Simulation summary

We ran r²SCAN on Fe3NiAs4 in Pm, #6 and found that its D_calc is 7.77 g/cm^3, its signed distance to the hull of all other phases (positive above) is 32 meV per atom, its cohesive energy of the solid is 3.90 eV atom⁻¹ and its electronic density of states at the Fermi level N(EF) is 0.23 per eV per atom.

We ran r²SCAN on aluminium triiodide in C2/m, #12 and found that its D_calc is 3.66 g/cm^3, its signed distance to the hull of all other phases (positive above) is -198 meV per atom and its cohesive energy of the solid is 2.61 eV atom⁻¹. Experimentally, AlI3 (P21/c) has a density of 3.98 g/cm³ (288 to 298 K) and a cohesive energy of 209 kcal/mol (298 K).

When SrNiSi3 in I4mm, #107 is calculated with r²SCAN, the D_calc is 4.50 g/cm^3, the signed distance to the hull of all other phases (positive above) is 15 meV per atom, the cohesive energy of the solid is 4.54 eV atom⁻¹ and the electronic density of states at the Fermi level N(EF) is 0.31 per eV per atom.

When PtC8S4F12 in P21/c, #14 is calculated with r2SCAN+D4, the D_calc is 2.97 g/cm^3 and the signed distance to the hull of all other phases (positive above) is 162 meV per atom.

We ran r²SCAN on GaSiO3 in P1, #1 and found that its D_calc is 3.25 g/cm^3, its signed distance to the hull of all other phases (positive above) is 113 meV per atom and its cohesive energy of the solid is 5.61 eV atom⁻¹.

When LiSnVO4 in Imma, #74 is calculated with r2SCAN+U+rVV10, the D_calc is 5.00 g/cm^3 and the signed distance to the hull of all other phases (positive above) is 41 meV per atom.

When L12 Ni3In is calculated with r²SCAN, the D_calc is 9.55 g/cm^3, the cohesive energy of the solid is 4.13 eV atom⁻¹ and the electronic density of states at the Fermi level N(EF) is 0.669 per eV per atom.

When trinickel phosphide in Pm-3m, #221 is calculated with r²SCAN, the D_calc is 8.25 g/cm^3, the signed distance to the hull of all other phases (positive above) is 203 meV per atom, the cohesive energy of the solid is 4.57 eV atom⁻¹ and the electronic density of states at the Fermi level N(EF) is 0.83 per eV per atom. In experiments on Ni3P (Fe3P type, I-4), the density is 7.7 g/cm³ (298 K).

We ran r2SCAN+U on Ga2VO4 in P4122 and found that its D_calc is 5.79 g/cm^3 and its signed distance to the hull of all other phases (positive above) is 35 meV per atom.

We ran r²SCAN on CrTiO4 in P21/c, #14 and found that its D_calc is 4.58 g/cm^3, its signed distance to the hull of all other phases (positive above) is 52 meV per atom and its cohesive energy of the solid is 5.95 eV atom⁻¹.

We ran r2SCAN+rVV10 on Na2ZrTeO6 in P21/c, #14 and found that its D_calc is 5.09 g/cm^3, its signed distance to the hull of all other phases (positive above) is -40 meV per atom and its cohesive energy of the solid is 5.09 eV atom⁻¹.

We ran r²SCAN on AgMo6S8 Chevrel phase and found that its D_calc is 5.69 g/cm^3, its signed distance to the hull of all other phases (positive above) is 31 meV per atom, its cohesive energy of the solid is 4.77 eV atom⁻¹ and its electronic density of states at the Fermi level N(EF) is 0.53 per eV per atom.

We ran r²SCAN on MgTa3Ru4 in Pmmm, #47 and found that its D_calc is 13.07 g/cm^3, its signed distance to the hull of all other phases (positive above) is 36 meV per atom, its cohesive energy of the solid is 6.79 eV atom⁻¹ and its electronic density of states at the Fermi level N(EF) is 0.37 per eV per atom.

When ilmenite-type zinc tin trioxide is calculated with r²SCAN, the D_calc is 6.76 g/cm^3, the signed distance to the hull of all other phases (positive above) is 55 meV per atom and the cohesive energy of the solid is 4.37 eV atom⁻¹.

When Ti4Cr2Ge5 in Ibam, #72 is calculated with GGA-PBEsol, the D_calc is 6.92 g/cm^3, the signed distance to the hull of all other phases (positive above) is -4 meV per atom and the electronic density of states at the Fermi level N(EF) is 0.69 per eV per atom.

When kesterite Ag2ZnGeS4 is calculated with r²SCAN, the D_calc is 4.66 g/cm^3, the signed distance to the hull of all other phases (positive above) is -14 meV per atom and the cohesive energy of the solid is 3.35 eV atom⁻¹. When Ag2ZnGeS4 (tetragonal) is measured, the density is 4.6799 g/cm³ (calculated from X-ray lattice parameters).

When LaZrTa3O11 in C2, #5 is calculated with r²SCAN, the D_calc is 7.36 g/cm^3, the signed distance to the hull of all other phases (positive above) is 0 meV per atom and the cohesive energy of the solid is 7.44 eV atom⁻¹.

We ran r²SCAN on Sr3CaCl4F4 in P4mm, #99 and found that its D_calc is 3.77 g/cm^3, its signed distance to the hull of all other phases (positive above) is 8 meV per atom and its cohesive energy of the solid is 4.93 eV atom⁻¹.

We ran r²SCAN on BaPdIn3 in Cmcm, #63 and found that its D_calc is 7.21 g/cm^3, its signed distance to the hull of all other phases (positive above) is 2 meV per atom, its cohesive energy of the solid is 3.30 eV atom⁻¹ and its electronic density of states at the Fermi level N(EF) is 0.36 per eV per atom.

When SrLaZnRuO6 in Pc, #7 is calculated with r2SCAN+rVV10, the D_calc is 6.63 g/cm^3, the signed distance to the hull of all other phases (positive above) is -20 meV per atom and the cohesive energy of the solid is 5.62 eV atom⁻¹.

When Sr2TiRuO6 in P4/mmm, #123 is calculated with r²SCAN, the D_calc is 5.79 g/cm^3, the signed distance to the hull of all other phases (positive above) is 15 meV per atom, the cohesive energy of the solid is 5.91 eV atom⁻¹ and the electronic density of states at the Fermi level N(EF) is 0.11 per eV per atom.

We ran r²SCAN on triberyllium dinitride in Ia-3, #206 and found that its D_calc is 2.74 g/cm^3, its signed distance to the hull of all other phases (positive above) is -1212 meV per atom and its cohesive energy of the solid is 5.41 eV atom⁻¹. Measurements on it find a density of 2.71 g/cm³ (α, cubic, theoretical).

When rock-salt TiC in Fm-3m is calculated with r²SCAN, the D_calc is 4.91 g/cm^3, the signed distance to the hull of all other phases (positive above) is -47 meV per atom, the cohesive energy of the solid is 7.12 eV atom⁻¹ and the electronic density of states at the Fermi level N(EF) is 0.13 per eV per atom. In experiments on TiC (Fm-3m), the density is 4.93 g/cm³ (face-centred cubic, 298 K) and the cohesive energy is 7.3 eV per atom (rock salt).

When Sr3Ga2O6 in Pa-3 (no spin) is calculated with r²SCAN, the D_calc is 4.74 g/cm^3 and the cohesive energy of the solid is 5.22 eV atom⁻¹.

When CaMg2Sb2 in P-3m1, #164 is calculated with r²SCAN, the D_calc is 3.88 g/cm^3, the signed distance to the hull of all other phases (positive above) is -98 meV per atom and the cohesive energy of the solid is 3.01 eV atom⁻¹. Experiment gives it a density of 3.95 g/cm³ (Al2CaSi2 type, direct density measurement).

We ran r²SCAN on Cs2Ba(SeO3)2 in R-3m, #166 and found that its D_calc is 4.54 g/cm^3, its signed distance to the hull of all other phases (positive above) is 35 meV per atom and its cohesive energy of the solid is 4.09 eV atom⁻¹.

We ran r²SCAN on Li2InAlSe4 in I-4, #82 and found that its D_calc is 3.96 g/cm^3, its signed distance to the hull of all other phases (positive above) is -1 meV per atom and its cohesive energy of the solid is 3.57 eV atom⁻¹.

We ran r²SCAN on CuNi3O6 in P-1 and found that its D_calc is 5.47 g/cm^3, its signed distance to the hull of all other phases (positive above) is 27 meV per atom, its cohesive energy of the solid is 4.44 eV atom⁻¹ and its electronic density of states at the Fermi level N(EF) is 0.16 per eV per atom.

We ran rev-vdW-DF2 on SiBrCl2 in P21/c, #14 and found that its D_calc is 2.40 g/cm^3 and its signed distance to the hull of all other phases (positive above) is 23 meV per atom.

We ran r²SCAN on Lu3Y in P63/mmc, #194 and found that its D_calc is 8.38 g/cm^3, its signed distance to the hull of all other phases (positive above) is 8 meV per atom, its cohesive energy of the solid is 4.27 eV atom⁻¹ and its electronic density of states at the Fermi level N(EF) is 0.83 per eV per atom.

We ran r²SCAN on Ca2RuH4 in Cmcm, #63 and found that its D_calc is 3.35 g/cm^3, its signed distance to the hull of all other phases (positive above) is 48 meV per atom and its cohesive energy of the solid is 3.39 eV atom⁻¹.

When HfCoGe in Pnma, #62 (no spin) is calculated with r²SCAN, the D_calc is 11.49 g/cm^3, the cohesive energy of the solid is 5.60 eV atom⁻¹ and the electronic density of states at the Fermi level N(EF) is 0.692 per eV per atom.